Simulation summary

DFT-r2SCAN gives ScGaS2 [No. 194] (remark: has imaginary modes) a most negative phonon frequency of -57 cm^-1, a maximum phonon frequency of 368 cm^-1 and a maximum longitudinal phonon frequency at the Gamma point of 368 cm^-1.